Simulation summary

Cr at the Σ5 symmetric tilt grain boundary on the (210) plane with [001] tilt axis in fcc Rh, most compressed Rh substitutional site, solute coverage 1/0.81 nm⁻²
functional: r²SCAN
remark: this method missed its lab check
E$_{seg}$ relative to a substitutional site in bulk Rh (negative if bound): -0.02 eV